{"compound": "amorphous InGaZnO4 of low density (5.53 g/cm³)", "system": "Ga atom (bonded to 5 O; 3.65 Å from the defect) at interstitial H (charge -1; as H on metal; nearest metals Ga at 1.7 Å, Zn at 1.8 Å, Zn at 2.1 Å, Zn at 3.3 Å and Ga at 3.7 Å)", "method": "r2SCAN meta-GGA", "remark": "not checked against measurements; a learned potential made the glass; usually not the lowest form at this charge; includes a lasting rearrangement of the glass; without the cell's charged background, about 0.2 eV higher per unit of positive charge; with the core hole its sign may differ", "initial-state ΔBE(Ga 1s) vs. the Ga mean in the defect-free film [eV]": 0.34, "Ga 1s binding energy shift without final-state effects, relative to the same atom in the absence of the defect [eV]": -0.18}
{"compound": "(101) surface of α-cristobalite SiO2 with a single-silanol density of 4.9 nm⁻²", "system": "O atom (in ClH2OSi; bonded to H and Si; accepting an H bond from O, donating an H bond to O) of the adsorbed product of the step O-SiHCl2* + H2O → O-SiHCl(OH)* + HCl (earlier: SiHCl3 binds at O-H and loses Cl as HCl), adsorbed at an areal density of 0.61/nm²", "method": "HSE06 ΔSCF on r2SCAN+rVV10 geometries", "remark": "not checked against measurements; the product may have lower forms", "ΔE_B(O 1s) relative to O bound to 2 H in H2O(g) [eV]": -1.45}
{"compound": "clean (0001) facet of Ru", "system": "reaction CHO2* + H2O → HCOOH + OH* at a full inhibitor layer of HCOOH (bound by HCOOH → CHO2* + ½ H2; 7.6 per nm²), in-plane cell area 1.57 nm²", "method": "rev-vdW-DF2//r2SCAN+rVV10", "remark": "r2SCAN+rVV10 missed its lab check on layers' densities and losses; other bonds change too", "ΔE_rxn (separated reactants → adsorbed products) [eV]": -0.19, "ΔE, separated reactants → separated products [eV]": 0.71, "desorption energy of the gaseous by-product [eV]": 0.89}
{"compound": "Si(111), with one H on each top Si atom, then modified (added HF: 2.6 per nm²)", "system": "recoil ejection of SiF3 from the surface, kick along the outward normal to the group SiF3 as a whole, which has 1 Si-Si bond to the surface and whose Si lies 0.65 Å below the highest atom, 1.15 nm² cell at 0 K", "method": "PBEsol on r2SCAN geometries", "remark": "the same calculation in r2SCAN missed its lab check on differences between elements' cohesive energies", "energy to remove a neutral SiF3 fragment to infinity without any relaxation [eV]": 3.33}
{"compound": "monoclinic hafnium oxide", "space_group": "P21/c", "system": "fluorine–vacancy complex (FO–VO), on O bonded to 3 Hf at 2.08 Å on average and O bonded to 3 Hf at 2.08 Å on average, magnetization 0 μB per cell at charge +3 and 1 μB per cell at charge +2", "method": "HISS", "remark": "the pair isn't bound at some charges; the host also self-traps holes; such barriers missed their lab check, and real ones can be far lower", "height of the crossing point above the initial-state minimum in the configuration coordinate diagram, hole capture at q = +2 [eV]": 1.55, "Marcus barrier for hole capture in charge state +2 [eV]": 1.30}